DFT results

When ZnCdMg30O32 [No. 123] (at 300 K) is calculated with DFT (r2SCAN), the cutoff frequency for 50% of the phonon heat transport in 100 nm grains is 187 cm⁻¹ and the cutoff frequency for 90% of the phonon heat transport in 100 nm grains is 370 cm⁻¹.
When cubic LaAlO3 [Pm-3m] is calculated with DFT (r2SCAN) (remark: without LO-TO splitting), the highest Γ-point phonon frequency is 664 cm⁻¹.
When Sr4AsPBr2 [No. 10] (at 300 K) is calculated with r²SCAN+rVV10, the lattice thermal conductivity κL of an individual 100 nm crystallite along the a axis is 1.7 W m⁻¹ K⁻¹, the lattice thermal conductivity κL of an individual 100 nm crystallite along the b axis is 2.0 W m⁻¹ K⁻¹ and the grain-interior phonon thermal conductivity parallel to c at 100 nm grain size is 1.2 W m⁻¹ K⁻¹.
We ran DFT (r2SCAN) on AlYBa2O5 [No. 14] (at 600 K) and found that its wavenumber below which vibrational modes carry 50% of the heat current is 44 cm⁻¹ and its wavenumber below which vibrational modes carry 90% of the heat current is 347 cm⁻¹.
When Ti2SrBaN4 [No. 99] is calculated with DFT (r2SCAN) (remark: signs depend on the cell's orientation), the piezoelectric polarisation per unit strain, e15 is -0.41 C m⁻², the piezoelectric polarisation per unit strain, e31 is -0.27 C m⁻² and the piezoelectric polarisation per unit strain, e33 is 1.05 C m⁻².
We ran DFT (r2SCAN) on Mg2AsN3 [No. 36] (at 300 K) and found that its cubic force at classical thermal amplitudes (% of harmonic) is 14, its percentage contribution of four-phonon processes to the scattering of heat-carrying phonons is 2 and its percentage contribution of tunneling to thermal conductivity is 1.
When RbTmS2 [R-3m] is calculated with r²SCAN+rVV10, the dν/dP of the highest-wavenumber mode is 5.6 cm-1/GPa, the Grüneisen parameter of the highest-frequency mode is 1.01, the minimum of −∂ln ωi/∂ln V over modes with ωi ≥ 50 cm-1 is 1.01 and the bulk modulus is 51 GPa.
When RhAs [Pnma] is calculated with DFT (r2SCAN), the rms vibrational amplitude of Rh in the a direction at 298 K is 0.073 Å, the root mean square displacement (RMSD) of Rh along the crystallographic b axis at 298 K is 0.083 Å, the root-mean-square displacement of rhodium along the c axis at 298 K is 0.071 Å, the rms vibrational amplitude of As in the a direction at 298 K is 0.071 Å, the root mean square displacement (RMSD) of As along the crystallographic b axis at 298 K is 0.069 Å and the root-mean-square displacement of arsenic along the c axis at 298 K is 0.069 Å.
We ran HSE06 + spin-orbit coupling on holes in Ti2CeO6 [No. 15] and found that its Seebeck coefficient α for a doping density of 1e+18/cm³ at 300 K is 709 uV/K, its Seebeck coefficient α for a doping density of 1e+19/cm³ at 300 K is 511 uV/K, its Seebeck coefficient α for a doping density of 1e+20/cm³ at 300 K is 318 uV/K and its Seebeck coefficient α for a doping density of 1e+21/cm³ at 300 K is 150 uV/K.
We ran r²SCAN and HSE06 on NaO3 [Imm2] and found that its static dielectric constant is 4.
We ran r²SCAN+rVV10 on CaSrTe2 [No. 123] and found that its rms vibrational amplitude of strontium along a single axis at T = 0 K is 0.044 Å, its rms vibrational amplitude of calcium along a single axis at T = 0 K is 0.058 Å and its rms vibrational amplitude of tellurium along a single axis at T = 0 K is 0.041 Å.
We ran DFT (r2SCAN) on enstatite (MgSiO3) and found that its electron polaron coupling constant α is 1.91, its stabilisation energy of the electron polaron is 167 meV, its electron polaron effective mass is 0.64 mₑ, its hole Fröhlich coupling constant is 9.75 and its mean LO phonon frequency ωLO is 85 meV.
When MnNiS4 [No. 12] (at 600 K) is calculated with r²SCAN+rVV10, the cubic force at classical thermal amplitudes (% of harmonic) is 24, the percentage contribution of four-phonon processes to the scattering of heat-carrying phonons is 11 and the percentage contribution of tunneling to thermal conductivity is 1.
When CaMn3Cl8 [R-3m] is calculated with r²SCAN+U+rVV10, the high-frequency edge of the phonon DOS is 312 cm⁻¹, the highest zone-centre LO frequency is 312 cm⁻¹, the average phonon frequency is 167 cm⁻¹, the TD derived from the average phonon frequency is 321 K, the largest phonon band gap is 0 cm⁻¹ and the zero-point energy correction is 31.1 meV per atom.
We ran r²SCAN + spin-orbit coupling on holes in In2SeS [No. 160] (remark: The undoped crystal's own electrons and holes change the coefficient by 10 μV/K or more up to 10¹⁸ per cm³ at 300 K, up to 10¹⁹ at 600 K and up to 10²⁰ at 900 K, and the second set's often at heavier doping and lower temperature too. Those values, of which some even have their sign reversed, hang on the gap, and on giving electrons and holes the same relaxation time. r2SCAN usually makes a gap too narrow. HSE06 gives these bands a gap of 0.49 eV) and found that its Seebeck coefficient α for a doping density of 1e+18/cm³ at 300 K is 472 uV/K, its Seebeck coefficient α for a doping density of 1e+19/cm³ at 300 K is 295 uV/K, its Seebeck coefficient α for a doping density of 1e+20/cm³ at 300 K is 118 uV/K and its Seebeck coefficient α for a doping density of 1e+21/cm³ at 300 K is 29 uV/K.
We ran DFT (r2SCAN) on ZnNa2S2 [No. 72] and found that its high-frequency edge of the phonon DOS is 335 cm⁻¹, its highest zone-centre LO frequency is 333 cm⁻¹, its average phonon frequency is 172 cm⁻¹, its TD derived from the average phonon frequency is 329 K, its largest phonon band gap is 0 cm⁻¹ and its zero-point energy correction is 31.9 meV per atom.